{"compound": "Cd3SSe4Zn2", "space_group": "Cm", "system": "neutral vacant Zn site (site 1 of 2), 30-atom cell, from the pure elements", "method": "r2SCAN", "formation energy [eV]": 3.74}
{"compound": "BaSrZnAl", "space_group": "R3m", "system": "neutral Ba-on-Sr antisite, 28-atom cell, from the pure elements", "method": "SevenNet-0 (machine-learned potential)", "formation energy [eV]": -0.11}